DFT results

At the r2SCAN level, diffusion of the interstitial O along the (101) twin boundary in C54 TiSi$_2$ (axes labelled shortest to longest as a, b, c) (remark: not checked against measurements) shows a segregation energy relative to the same defect in bulk TiSi$_2$ (negative = favourable) of -0.46 eV.